Q: What does G0W0@ωB97X-D3(BJ)//ωB97X-D3(BJ) give for gaseous Ni(CO)3(thf) (name: tricarbonyl(tetrahydrofuran)nickel) (remark: not checked against measurements)?
A: The BE of occupied level 19 (levels counted from the highest, degeneracies grouped) is 20.6 eV, the BE of occupied level 20 (levels counted from the highest, degeneracies grouped) is 24.3 eV, the BE of occupied level 21 (levels counted from the highest, degeneracies grouped) is 25.4 eV, the BE of occupied level 22 (levels counted from the highest, degeneracies grouped) is 32.6 eV and the BE of occupied level 23 (levels counted from the highest, degeneracies grouped) is 34.4 eV.

Task: estimate the G0W0@ωB97X-D3(BJ)//ωB97X-D3(BJ) result for gaseous Ni(EtCp)F (name: (ethylcyclopentadienyl)fluoronickel) (remark: not checked against measurements).
Answer: BE of occupied level 19 (levels counted from the highest, degeneracies grouped) 13.6 eV, BE of occupied level 20 (levels counted from the highest, degeneracies grouped) 13.6 eV, BE of occupied level 21 (levels counted from the highest, degeneracies grouped) 13.7 eV, BE of occupied level 22 (levels counted from the highest, degeneracies grouped) 13.7 eV, BE of occupied level 23 (levels counted from the highest, degeneracies grouped) 13.7 eV and BE of occupied level 24 (levels counted from the highest, degeneracies grouped) 13.8 eV

Task: estimate the G0W0@ωB97X-D3(BJ)//ωB97X-D3(BJ) result for gaseous TiF4(py) (name: tetrafluoro(pyridine)titanium) (remark: not checked against measurements).
Answer: BE of occupied level 19 (levels counted from the highest, degeneracies grouped) 26.2 eV, BE of occupied level 20 (levels counted from the highest, degeneracies grouped) 30.2 eV and BE of occupied level 21 (levels counted from the highest, degeneracies grouped) 35.4 eV

Q: What does G0W0@ωB97X-D3(BJ)//ωB97X-D3(BJ) give for gaseous Hf(EtCp)(NMe2)2 (name: bis(dimethylamido)(ethylcyclopentadienyl)hafnium) (remark: not checked against measurements)?
A: The BE of occupied level 19 (levels counted from the highest, degeneracies grouped) is 17.9 eV, the BE of occupied level 20 (levels counted from the highest, degeneracies grouped) is 19.6 eV, the BE of occupied level 21 (levels counted from the highest, degeneracies grouped) is 20.3 eV, the BE of occupied level 22 (levels counted from the highest, degeneracies grouped) is 22.4 eV, the BE of occupied level 23 (levels counted from the highest, degeneracies grouped) is 24.6 eV and the BE of occupied level 24 (levels counted from the highest, degeneracies grouped) is 26.7 eV.

Task: estimate the G0W0@ωB97X-D3(BJ)//ωB97X-D3(BJ) result for gaseous HfCp2(OH) (name: bis(cyclopentadienyl)(hydroxo)hafnium) (remark: not checked against measurements).
Answer: BE of occupied level 19 (levels counted from the highest, degeneracies grouped) 39.3 eV

Task: estimate the G0W0@ωB97X-D3(BJ)//ωB97X-D3(BJ) result for gaseous Si(NiPr2) (name: (diisopropylamido)silicon) (remark: not checked against measurements).
Answer: BE of occupied level 19 (levels counted from the highest, degeneracies grouped) 25.1 eV and BE of occupied level 20 (levels counted from the highest, degeneracies grouped) 28.0 eV

Task: estimate the G0W0@ωB97X-D3(BJ)//ωB97X-D3(BJ) result for gaseous Me-amd (name: the neutral radical of the N,N'-dimethylacetamidinato ligand) (remark: not checked against measurements).
Answer: BE of occupied level 19 (levels counted from the highest, degeneracies grouped) 23.9 eV, BE of occupied level 20 (levels counted from the highest, degeneracies grouped) 26.6 eV, BE of occupied level 21 (levels counted from the highest, degeneracies grouped) 27.3 eV and BE of occupied level 22 (levels counted from the highest, degeneracies grouped) 29.2 eV

Q: What does G0W0@ωB97X-D3(BJ)//ωB97X-D3(BJ) give for gaseous Cu(Me-amd)2 (name: bis(N,N'-dimethylacetamidinato)copper) (remark: not checked against measurements)?
A: The BE of occupied level 19 (levels counted from the highest, degeneracies grouped) is 11.8 eV, the BE of occupied level 20 (levels counted from the highest, degeneracies grouped) is 12.2 eV, the BE of occupied level 21 (levels counted from the highest, degeneracies grouped) is 12.9 eV, the BE of occupied level 22 (levels counted from the highest, degeneracies grouped) is 13.2 eV, the BE of occupied level 23 (levels counted from the highest, degeneracies grouped) is 13.3 eV and the BE of occupied level 24 (levels counted from the highest, degeneracies grouped) is 13.7 eV.

Task: estimate the G0W0@ωB97X-D3(BJ)//ωB97X-D3(BJ) result for gaseous Mo(acac) (name: (acetylacetonato)molybdenum) (remark: not checked against measurements; a ground state's spin is unsure).
Answer: BE of occupied level 19 (levels counted from the highest, degeneracies grouped) 16.6 eV, BE of occupied level 20 (levels counted from the highest, degeneracies grouped) 17.8 eV, BE of occupied level 21 (levels counted from the highest, degeneracies grouped) 19.5 eV, BE of occupied level 22 (levels counted from the highest, degeneracies grouped) 22.7 eV, BE of occupied level 23 (levels counted from the highest, degeneracies grouped) 24.1 eV and BE of occupied level 24 (levels counted from the highest, degeneracies grouped) 24.8 eV

Task: estimate the G0W0@ωB97X-D3(BJ)//ωB97X-D3(BJ) result for gaseous In(MeCp)Me (name: methyl(methylcyclopentadienyl)indium) (remark: not checked against measurements).
Answer: BE of occupied level 19 (levels counted from the highest, degeneracies grouped) 21.7 eV, BE of occupied level 20 (levels counted from the highest, degeneracies grouped) 21.9 eV, BE of occupied level 21 (levels counted from the highest, degeneracies grouped) 23.6 eV, BE of occupied level 22 (levels counted from the highest, degeneracies grouped) 23.6 eV, BE of occupied level 23 (levels counted from the highest, degeneracies grouped) 23.8 eV and BE of occupied level 24 (levels counted from the highest, degeneracies grouped) 23.8 eV

Q: What does G0W0@ωB97X-D3(BJ)//ωB97X-D3(BJ) give for gaseous Pt(MeCp) (name: (methylcyclopentadienyl)platinum) (remark: not checked against measurements)?
A: The BE of occupied level 19 (levels counted from the highest, degeneracies grouped) is 21.1 eV, the BE of occupied level 20 (levels counted from the highest, degeneracies grouped) is 22.4 eV, the BE of occupied level 21 (levels counted from the highest, degeneracies grouped) is 23.8 eV and the BE of occupied level 22 (levels counted from the highest, degeneracies grouped) is 26.5 eV.

Task: estimate the G0W0@ωB97X-D3(BJ)//ωB97X-D3(BJ) result for gaseous IrCp(CO)(NH3) (name: ammine(carbonyl)(cyclopentadienyl)iridium) (remark: not checked against measurements).
Answer: BE of occupied level 19 (levels counted from the highest, degeneracies grouped) 22.4 eV, BE of occupied level 20 (levels counted from the highest, degeneracies grouped) 26.9 eV, BE of occupied level 21 (levels counted from the highest, degeneracies grouped) 29.3 eV and BE of occupied level 22 (levels counted from the highest, degeneracies grouped) 32.5 eV

Task: estimate the G0W0@ωB97X-D3(BJ)//ωB97X-D3(BJ) result for gaseous Fe(CO)2(NO) (name: dicarbonyl(nitrosyl)iron) (remark: not checked against measurements; spin-contaminated).
Answer: BE of occupied level 19 (levels counted from the highest, degeneracies grouped) 22.1 eV, BE of occupied level 20 (levels counted from the highest, degeneracies grouped) 34.3 eV and BE of occupied level 21 (levels counted from the highest, degeneracies grouped) 35.4 eV

Task: estimate the G0W0@ωB97X-D3(BJ)//ωB97X-D3(BJ) result for gaseous SiH2(OiPr) (name: dihydrido(isopropoxo)silicon) (remark: not checked against measurements).
Answer: BE of occupied level 19 (levels counted from the highest, degeneracies grouped) 22.7 eV, BE of occupied level 20 (levels counted from the highest, degeneracies grouped) 24.9 eV and BE of occupied level 21 (levels counted from the highest, degeneracies grouped) 31.2 eV

Task: estimate the G0W0@ωB97X-D3(BJ)//ωB97X-D3(BJ) result for gaseous Ni(CO)3(py) (name: tricarbonyl(pyridine)nickel) (remark: not checked against measurements).
Answer: BE of occupied level 19 (levels counted from the highest, degeneracies grouped) 21.2 eV, BE of occupied level 20 (levels counted from the highest, degeneracies grouped) 24.8 eV, BE of occupied level 21 (levels counted from the highest, degeneracies grouped) 25.9 eV, BE of occupied level 22 (levels counted from the highest, degeneracies grouped) 29.8 eV and BE of occupied level 23 (levels counted from the highest, degeneracies grouped) 34.2 eV

Q: What does G0W0@ωB97X-D3(BJ)//ωB97X-D3(BJ) give for gaseous WO2(OtBu)2 (name: bis(tert-butoxo)dioxotungsten) (remark: not checked against measurements)?
A: The BE of occupied level 19 (levels counted from the highest, degeneracies grouped) is 16.0 eV, the BE of occupied level 20 (levels counted from the highest, degeneracies grouped) is 16.6 eV, the BE of occupied level 21 (levels counted from the highest, degeneracies grouped) is 19.0 eV, the BE of occupied level 22 (levels counted from the highest, degeneracies grouped) is 22.9 eV, the BE of occupied level 23 (levels counted from the highest, degeneracies grouped) is 25.3 eV and the BE of occupied level 24 (levels counted from the highest, degeneracies grouped) is 27.6 eV.